{"compound": "β-cristobalite silicon dioxide", "space_group": "I-42d", "system": "aluminum at the silicon position (Al_Si), doped at 1 in 8, biaxially strained by +1% in the (001) plane", "method": "PBE", "energy of substitution [eV]": 2.41}